Simulation summary

Task: estimate the r2SCAN meta-GGA result for ternary skutterudite Ge3Ir2S3 (R-3).
Answer: linear pressure coefficient of Eg -11.4 meV/GPa, calculated band-gap deformation potential dE_g/d ln V 1.53 eV and bulk modulus (K) 134 GPa

Q: What does r2SCAN meta-GGA give for the 119Sn Mössbauer spectrum of Ti2PdSn (P4/mmm)?
A: The chemical isomer shift of tin relative to SnO2 or CaSnO3 is 1.54 mm/s, the QS(Sn) is 0.91 mm/s, the Sn-site Vzz is -11.0 ×10²¹ V/m² and the asymmetry parameter of the electric field gradient at Sn is 0.00.

Q: What does r2SCAN shifted to the HSE06 gap give for Na2UO2(P2O7) (Pna2_1)?
A: The direct optical absorption onset E_onset at 1 μm⁻¹ is 4.42 eV, the calculated energy difference ΔE (absorption onset minus band gap) is 0.11 eV, the direct optical absorption onset E_onset at 10 μm⁻¹ is 4.51 eV, the optical absorption coefficient for vertical transitions at a wavelength of 589 nm is 0.00 per μm and the theoretical maximum power conversion efficiency of a 0.5 μm thick solar cell from direct absorption is 0.0 %.

Q: What does r2SCAN meta-GGA give for YNi3AuB (P6/mmm)?
A: The number of 4d electrons per yttrium atom in filled states is 2.1, the occupied Y 4d band centre relative to EF is -3.21 eV, the number of 3d electrons per nickel atom in filled states is 8.8, the occupied Ni 3d band centre relative to EF is -2.23 eV, the number of 5d electrons per gold atom in filled states is 9.6 and the occupied Au 5d band centre relative to EF is -5.24 eV.

Task: estimate the r2SCAN meta-GGA result for cubic Laves phase LuFe2.
Answer: unscreened free-electron (Drude) plasma energy 3.74 eV, lowest plasmon energy ħω_pl 15.83 eV, quasi-static Q_LSPR (−ε1/ε2) at 633 nm 0.07, percentage of solar radiation absorbed by an opaque slab 42 %, visible transmittance T_vis at a film thickness of 10 nm 20 % and mean imaginary part of the interband dielectric function from 800 to 2500 nm 30

Q: What does r2SCAN meta-GGA give for HfTaFe4 (F-43m)?
A: The reflectance (λ = 450 nm) is 57 %, the reflectance (λ = 550 nm) is 59 %, the reflectance (λ = 633 nm) is 62 % and the reflectance (λ = 650 nm) is 62 %.

Q: What does r2SCAN meta-GGA give for Zr2PtZn16 (R3m)?
A: The elastic constant C11 is 209 GPa, the elastic constant C12 is 79.9 GPa, the elastic constant C13 is 68.5 GPa, the elastic constant C33 is 210 GPa, the elastic constant C44 is 61.2 GPa and the elastic constant C14 is -1.9 GPa.

Task: estimate the r2SCAN+rVV10 result for CsKSeS (P3m1).
Answer: first-neighbor distance r(Se–S) 2.28 Å, first-neighbor distance r(K–S) 3.20 Å and first-neighbor distance r(Cs–S) 3.56 Å

Task: estimate the HSE06 hybrid DFT result for Li3Mn2TiS6 (C2/m).
Answer: calculated energy band gap 0.00 eV

Q: What does r2SCAN meta-GGA give for La2IrAuC (P4/mmm)?
A: The ρλ figure of merit along the worst transport axis is 17.8 ×10⁻¹⁶ Ω m².

Q: What does r2SCAN meta-GGA give for LaMoO4F (C2/m)?
A: The number of 2p electrons per fluorine atom in filled states is 5.5, the normalized first moment of the occupied F 2p projected density of states about the VBM is -1.76 eV, the number of 2p electrons per oxygen atom in filled states is 4.7 and the normalized first moment of the occupied O 2p projected density of states about the VBM is -1.64 eV.

Task: estimate the r2SCAN meta-GGA result for Sc2Pt2InAl3 (Cm).
Answer: reflectance (λ = 450 nm) 48 %, reflectance (λ = 550 nm) 53 %, reflectance (λ = 633 nm) 55 % and reflectance (λ = 650 nm) 56 %